DFT results

| crystal | symmetry | case | functional | remark | result |
|---|---|---|---|---|---|
| Fe6CoRh4Ga | #47 | - | DFT-r2SCAN | - | ρ 9.41 g cm⁻³; cohesion energy 5.04 eV per atom; DOS(E_F) 0.289 per eV per atom |
| MgAl2TeSe3 | P2/m | - | r2SCAN+rVV10 | - | heat of formation -1.03 eV per atom |
| Sc5Co8Sn3 | #221 | - | DFT-r2SCAN | - | maximum on-site magnetic moment 1.28 μB; magnetisation μ_0M 0.00 T; abs((N_↑ − N_↓)/(N_↑ + N_↓)) at E_F 0.00 %; energy of the lowest non-ferromagnetic order relative to the ferromagnetic state -47 meV per magnetic atom |
| MgIn2SiN4 | P21 | - | DFT-r2SCAN | - | net spin moment 0.00 μ_B/atom |
| LiMn2Sn | #139 | - | DFT-r2SCAN | - | computed bandgap 0.00 eV |
| ZnHf2O5 | Cc | (310) surface | DFT-r2SCAN | - | surface formation energy 1.31 J/m² |
| GaAl2MoTe6 | C2/m | - | r2SCAN+rVV10 | - | maximum on-site magnetic moment 2.16 μB; magnetisation μ_0M 0.00 T; energy of the lowest non-ferromagnetic order relative to the ferromagnetic state -39 meV per magnetic atom |
| Dy3Mn2Si3 | Cmcm | - | DFT-r2SCAN | - | heat of formation -0.75 eV per atom |
| GaZrO4 | C2/m | - | r2SCAN+rVV10 | - | heat of formation -2.71 eV per atom |
| LaPtSi | #109 | - | r2SCAN+rVV10 | - | net spin moment 0.00 μ_B/atom |
| InAl2TiO6 | #33 | - | r2SCAN+U | - | cell volume per atom 10.8 Å3/atom |
| SrMoFe | #129 | - | DFT-r2SCAN | the magnetic order is undecided | maximum on-site magnetic moment 2.96 μB; magnetisation μ_0M 0.40 T; abs((N_↑ − N_↓)/(N_↑ + N_↓)) at E_F 26 %; energy of the lowest non-ferromagnetic order relative to the ferromagnetic state 3 meV per magnetic atom |